Task: estimate the r2SCAN result for tantalum(III) nitride(100) surface [No. 225] (15.4 Å slab model cleaved along a stepped path, 3.11 Å by 6.22 Å cell, Ta atom 1.06 Å deeper than the atom nearest the vacuum on one side) (remark: in r2SCAN the structure is unstable, or nearly so, even before it's strained; may depend on the slab's thickness; r2SCAN probably overstates the clean faces' magnetism; the clean faces are a reconstruction, which may need heat to form; the slab has begun to turn into another phase).
Answer: Bader effective charge Q 2.41 e and minimum Ta-N distance 1.884 Å